DFT results

When trigonal cesium copper iridium chloride CsCuIrCl6 (P312) is calculated with SevenNet-l3i5+D3(BJ) (machine-learned potential), the lowest optical phonon frequency at Γ (imaginary shown as negative) is 28.28 cm-1.
When monoclinic magnesium mercury zinc telluride Mg3Hg2ZnTe6 (Cm) is calculated with r2SCAN, the ΔEf is -0.7 eV per atom.
When AsF3 (P63) (at 4 GPa) is calculated with vdW-DF-cx, the calculated bandgap is 5.3 eV.
When Rh2BiAsS2 (P21) is calculated with PBEsol+U, the electron band mass is 0.62 m_0.
When hexagonal rubidium potassium sodium antimonide RbKNaSb (P-6m2) is calculated with r2SCAN, the length of lattice vector a is 5.671 Å, the c is 11.39 Å, the theoretical density is 2.819 g/cm³ and the average nearest-neighbour interatomic distance is 3.498 Å.
When hexagonal iron lead telluride Fe3PbTe2 (P6_3/mmc) is calculated with rVV10+SOC, the net magnetization is 1.1 Bohr magnetons per atom.
When rhombohedral Nb2CSe2 (R-3m) is calculated with RPA@r²SCAN, the ΔEf is -0.9 eV per atom.
When trigonal neodymium aluminum silicide NdAlSi2 (P-3m1) (+1.6% biaxial strain in the (0001) plane) is calculated with HSE06, the calculated bandgap is 0.0 eV.
When monoclinic tantalum tungsten hafnium carbide TaWHf2C4 (C2/m) is calculated with PET-OMat-S (machine-learned potential), the lowest optical phonon frequency at Γ (imaginary shown as negative) is 94.65 cm-1.
We ran HSE06 on orthorhombic Pb2GeS3 (Amm2) and found that its calculated Eg^dir is 1.437 eV.
We ran PBEsol on cubic MgNbRuAl intermetallic (F-43m) and found that its compression modulus is 165 GPa.
We ran HSE06 on rhombohedral La4In3 intermetallic (R-3) and found that its calculated bandgap is 0.0 eV.